reaction Zr(CH3O)(MeCp)2(CH3)* + H* → Zr(MeCp)2(CH3)* + CH3OH* on Al-terminated D023-ZrAl3(110)
functional: optB88-vdW//rev-vdW-DF2
remark: the same calculation in rev-vdW-DF2 missed its lab check; the saddle is only one stage's, and another may be higher; the barrier may be too low, as DFT didn't follow the whole path; DFT didn't follow the whole path
activation barrier from the separately adsorbed reactants: 2.41 eV

fully H-covered Si(111) (one terminal H per top Si), surface Si atom (bonded to 2 Si, and to O and Cl of the adsorbate; 0.6 Å above the adsorbate-free surface's top heavy atom) beside reacted SOCl2 (split into ClOS (on Si) and Cl (on Si)), coverage 0.87 per nm²
functional: r2SCAN ΔSCF on r2SCAN+rVV10 geometries
remark: its lab check passed, but had no case like this; other products may be lower
core-level Si 2p3/2 binding energy (from the vacuum level of the adsorbate-free surface, calibrated to one measured line): 105.90 eV
core-level Si 2p3/2 binding-energy shift (relative to the substrate's own line): 1.91 eV
initial-state part of the Si 2p3/2 shift (relative to the substrate's own line): 1.47 eV
final-state (screening) part of the Si 2p3/2 shift (relative to the substrate's own line): 0.44 eV